Computed values

Task: estimate the r2SCAN result for CaRuIrP₂ in No. 119.
Answer: volume-normalized absorption cross section of a small nanosphere in water (400–700 nm) 17 μm²/μm³ and volume-normalized absorption cross section of a small nanosphere in water (700–1350 nm) 5.1 μm²/μm³